Simulation summary

With MS0, we obtain for Sc3ZrSn2 [P-4m2] a formation energy of -0.6 eV/atom.
Calculations on Mn7Pd [Im-3m] with PET-OMat-S (machine-learned potential) yield a formation energy of 0.1 eV/atom.
Calculations on RbAuSe2 [P4/mbm] with WC yield a formation energy of -0.5 eV/atom.
Calculations on L11 PdAg with RPA@r²SCAN yield a formation energy of -0.1 eV/atom.
Calculations on MgSc2InN [P4/mmm] with rev-vdW-DF2 yield a formation energy of -1.0 eV/atom.
With LDA, we obtain for Al3As2Sb [Cmc21] (remark: doubtful: it includes the strain energy of another functional's geometry) a formation energy of -0.4 eV/atom.
Calculations on ZnSiPAs [I212121] with PET-OMAD-S+D3(BJ) (machine-learned potential) yield a formation energy of -0.2 eV/atom.
With BEEF-vdW, we obtain for WRu3Si4 [R3] a formation energy of -0.5 eV/atom.
With PET-MAD-S 1.6 (machine-learned potential), we obtain for Ca2N2F [C2/c] a formation energy of -1.8 eV/atom.
With vdW-DF-C09, we obtain for Na4IrO4 [C2/m] (remark: doubtful: it includes the strain energy of another functional's geometry) a formation energy of -1.4 eV/atom.
Calculations on La2RhPd [Amm2] with OFR2 (remark: doubtful: it includes the strain energy of another functional's geometry) yield a formation energy of -0.8 eV/atom.
With r²SCAN+SOC, we obtain for Ti3WCu2 [P4/mmm] a formation energy of 0.0 eV/atom.
Calculations on ThTlInF6 [P-6] with rSCAN (remark: doubtful: it includes the strain energy of another functional's geometry) yield a formation energy of -3.3 eV/atom.
With PBEsol, we obtain for NaLiSn2Br6 [R3] a formation energy of -1.2 eV/atom.
Calculations on HfVN2 [I41/amd] with SOGGA (remark: not the ground state) yield a formation energy of -1.5 eV/atom.
Calculations on MgHg4SSe4 [R3m] with vdW-DF2 yield a formation energy of -0.3 eV/atom.
With LDA, we obtain for Zr3Te3SSe2 [Cm] a formation energy of -1.2 eV/atom.
With r2SCAN, we obtain for SrPt2Au3 [P6/mmm] a formation energy of -0.5 eV/atom.
With MS-B86bl, we obtain for ZnZr6Sn [P-6m2] a formation energy of -0.3 eV/atom.
Calculations on Cs4Na2Li2Te3Se [Fmm2] with r²SCAN+D3(BJ) (remark: doubtful: it includes the strain energy of another functional's geometry) yield a formation energy of -1.3 eV/atom.
Calculations on Ta4WV [P4/mmm] with HSE06 (remark: doubtful: it includes the strain energy of another functional's geometry) yield a formation energy of 0.0 eV/atom.
With r2SCAN, we obtain for Co3RhSi8 [P422] a formation energy of -0.2 eV/atom.
Calculations on PbSn3Se4 [Cmmm] with HSE06 yield a formation energy of -0.4 eV/atom.
With LDA, we obtain for InGaAlP3 [Imm2] a formation energy of -0.4 eV/atom.